K2AuI (Fm-3m) by DFT (PBEsol) -> bulk modulus 16 GPa
Sc6Ir3CuAg2 (Immm) by DFT (PBEsol) -> bulk modulus 136 GPa
BaCa3O4 (P63/mmc) by PET-OMat-S+D3(BJ) (machine-learned potential) -> bulk modulus 92 GPa
Gd2AsN (P4/mmm) by PET-OMat-S (machine-learned potential) -> bulk modulus 89 GPa
TaW5Mo2 (I4/mmm) by PET-OMat-S (machine-learned potential) -> bulk modulus 271 GPa
Mg2Cd5Te7 (R3m) by MACE-MPA-0+D3(BJ) (machine-learned potential) -> bulk modulus 39 GPa
In3P2As (Pmm2) by DFT (PBEsol) -> bulk modulus 63 GPa
SnZnSe2 (Pmmn) by rVV10 -> bulk modulus 29 GPa
CoCu (Amm2) by DFT (PBEsol) -> bulk modulus 199 GPa
GaBAsSb (Pmm2) by DFT (PBEsol) -> bulk modulus 81 GPa
MgZrCo4 (F-43m) by DFT (PBEsol) -> bulk modulus 170 GPa
Na2RuO2Cl4 (I4/mmm) by MACE-MPA-0 (machine-learned potential) -> bulk modulus 20 GPa
Zn4SnGeO8 (C2/m) by rigid-ion Morse (force field) -> bulk modulus 147 GPa
Sr2AgHg (Amm2) by DFT (PBEsol) -> bulk modulus 31 GPa
Cs2Be2Br3Cl3 (P1) by PET-OMat-S (machine-learned potential) -> bulk modulus 8 GPa
BaLaNi2As2 (P-3m1) by SevenNet-l3i5 (machine-learned potential) -> bulk modulus 75 GPa
Ti4TaC4 (I4/m) by GFN1-xTB (tight binding) -> bulk modulus 248 GPa
TiAs2O6ClF (P3) by rVV10 (remark: doubtful: it relaxed to a cell whose proportions differ from the given one's by over 8%) -> bulk modulus 20 GPa
In2Al5Sb4As3 (R3m) by MACE-MPA-0 (machine-learned potential) -> bulk modulus 53 GPa
SrRuHgH6 (R3m) by PBE0 -> bulk modulus 43 GPa
Ga3SbN3As (P3m1) by MACE-MPA-0 (machine-learned potential) -> bulk modulus 69 GPa
NiAg4 (I4/m) by HSE06 hybrid DFT -> bulk modulus 103 GPa
ZnCd5S2Te4 (P3m1) by PET-MAD-S 1.6 (machine-learned potential) -> bulk modulus 45 GPa
Ti3Ru (Pm-3n) by PET-OMAD-S (machine-learned potential) (remark: doubtful: the cell is unstable against strain in DFT) -> bulk modulus 144 GPa
PtCuAl6 (P4/mmm) by DFT (PBEsol) -> bulk modulus 118 GPa
TiCuZnIn (Pmmm) by HSE06 hybrid DFT (remark: doubtful: it relaxed to a cell whose proportions differ from the given one's by over 8%) -> bulk modulus 103 GPa
CaMgBi (I4/mmm) by PET-OMAD-S (machine-learned potential) -> bulk modulus 38 GPa
LuAu4 (I4/mmm) by PET-OMAD-S (machine-learned potential) -> bulk modulus 125 GPa
Ti3Mn2Fe (P4/mmm) by DFT (PBEsol) -> bulk modulus 189 GPa
BaCuP (P-6m2) by DFT (PBEsol) -> bulk modulus 67 GPa
CsLi2AsBr6 (R-3) by PET-MAD-S 1.6 (machine-learned potential) -> bulk modulus 14 GPa
Sc6Si2TeSe3 (C2) by PET-MAD-S 1.6 (machine-learned potential) -> bulk modulus 69 GPa